Computed values

## SrKSb in P4/nmm
r2SCAN+rVV10 results
formation energy: -0.9 eV per atom

## InAuMg in P-62m
DFT-r2SCAN results
formation energy: -0.4 eV per atom

## Fe10Mo2Y in Immm
DFT-r2SCAN results
formation energy: 0.1 eV per atom

## C16H28N6O16U2 in P-1
r2SCAN+rVV10 results
formation energy: -0.7 eV per atom

## UCe3K3S8 in R-3m
r2SCAN+rVV10 results
formation energy: -2.1 eV per atom

## AgAsSe2 in R-3
r2SCAN+rVV10 results
formation energy: -0.1 eV per atom
expt.: AgAsSe2 (phase not stated): formation enthalpy -0.141 eV/atom (298 K, EMF)

## MnLiCsI4 in P21/m
r2SCAN+U+rVV10 results
formation energy: -1.2 eV per atom

## KAgMnI4 in I-4
r2SCAN+U+rVV10 results
formation energy: -0.9 eV per atom